Computed values

DFT (LDA) predicts that PdKNaC2 (#156) has a lowest optical phonon frequency at Γ (imaginary shown as negative) of 64.96 cm⁻¹. DFT-HSE06 predicts that SbInS3 (R3c) has a calculated electronic band gap of 1.78 eV. DFT-HSE06 gives MgCd3Te2S2 (Fmm2) a highest zone-center phonon frequency of the computed cell of 311.8 cm⁻¹ and an alloy formation enthalpy from the I-42m parent compounds MgCd3Te4 and MgCd3S4 of 42.19 meV per atom. r2SCAN+SOC predicts that AuIr2Ti (#123) (in the TiIr2Cu lattice) has an electronic DOS in a window of about ±0.2 eV centered on the Fermi energy of 0.545 states/eV per atom and a Fermi-surface average of v_F of 4.294 10⁵ m/s. DFT-r2SCAN predicts that Fe2MnRu6Nb3 (#71) has a formation energy per atom of -0.26 eV atom⁻¹. DFT-PBEsol gives Al2RhNb (#123) a K_0 of 177 GPa. DFT-PBEsol predicts that NbLu3O7 (#63) has a hole effective mass (harmonic mean over directions) of 3.413 m_0, an isotropic shear modulus μ (Hill approximation) of 89.55 GPa, an isotropic Young's modulus in the Voigt–Reuss–Hill (VRH) scheme of 225.6 GPa, an isotropic Poisson ratio (VRH) of 0.260 and a speed of sound (longitudinal, polycrystalline) of 5.553 km/s. DFT-r2SCAN predicts that Cd2ZnC3N6 (#12) (biaxially strained by +1% in the (010) plane) (remark: without LO-TO splitting) has a highest phonon wavenumber at q = 0 (without LO–TO splitting) of 2038 cm⁻¹. r2SCANh+SOC gives In4ZnMgO8 (#216) (-2.25% [111] uniaxial strain) a calculated direct gap E_g,dir of 3.086 eV. DFT-r2SCAN gives Ga3In2P3As2 (#160) an average volume per atom of 23.4 Å3/atom. SevenNet-0 (machine-learned potential) gives Bi3Al3Cd2ZnS3 (#8) (remark: without LO-TO splitting) a highest phonon wavenumber at q = 0 (without LO–TO splitting) of 421 cm⁻¹. optB88-vdW gives TaNaCs2Se4 (#121) a calculated direct gap E_g,dir of 2.018 eV. r2SCAN+SOC predicts that Cs6Te2SeS (#143) (in the Fr6Te2SeS lattice) has a calculated electronic band gap of 1.77 eV. DFT-r2SCAN gives Ag3NbSe2Te2 (Cmm2) (remark: doubtful) an average electron effective mass of 1.06 m_0. DFT-r2SCAN gives aluminum niobate (AlNbO4) (#216) (remark: without LO-TO splitting) a highest phonon wavenumber at q = 0 (without LO–TO splitting) of 1043 cm⁻¹. DFT-PBEsol gives Heusler AlRh2Mn a net magnetic moment μ of 1.01 Bohr magnetons per atom. SevenNet-l3i5 (machine-learned potential) gives Al2PtNb (#123) a lowest optical phonon frequency at Γ (imaginary shown as negative) of 97.45 cm⁻¹. PET-OMAD-S (machine-learned potential) gives Bi3Sn2Hg2As (#5) an isotropic shear modulus μ (Hill approximation) of 9.54 GPa, an isotropic Young's modulus in the Voigt–Reuss–Hill (VRH) scheme of 25.51 GPa, a highest zone-center phonon frequency of the computed cell of 201.1 cm⁻¹, an isotropic Poisson ratio (VRH) of 0.337, a speed of sound (longitudinal, polycrystalline) of 2.146 km/s and a polycrystalline transverse sound velocity of 1.065 km/s. r2SCAN+D4 gives Ag2Te (P212121) (remark: doubtful: it includes the strain energy of another functional's geometry) a formation energy per atom of -0.09 eV atom⁻¹. As measured, Ag2Te (P21/c) has a formation enthalpy of -37.2 kJ/mol (298 K). DFT-PBEsol predicts that Mg3CaAsSe2Cl (#71) has an average volume per atom of 21.8 Å3/atom. DD-r2SCANH gives GaInLi2Te4 (#82) a calculated electronic band gap of 2.83 eV. DFT-PBEsol gives Li2K2SeTe (#99) an elastic stiffness constant C33 of 36.42 GPa, an elastic stiffness constant C44 of 12.20 GPa, an isotropic Poisson ratio (VRH) of 0.248, a speed of sound (longitudinal, polycrystalline) of 3.703 km/s, a polycrystalline transverse sound velocity of 2.142 km/s and a Debye temperature from elastic constants of 237.7 K. r2SCAN-L predicts that ZnSrSi (#194) has an average volume per atom of 23.6 Å3/atom. HSE06+D3(BJ) gives cinnabar (mercury sulfide) (#154) (biaxially strained by +1% in the (0001) plane) a calculated electronic band gap of 2.17 eV. Measurements on unstrained HgS (P3121) find a band gap of 2.0 eV (red form).